DFT results

With r2SCAN+rVV10, we obtain for C16H13ClN2S (P-1) a bulk modulus of 11 GPa.
With r²SCAN, we obtain for Zr2Pd4GaAl (P-3m1) a bulk modulus of 159 GPa.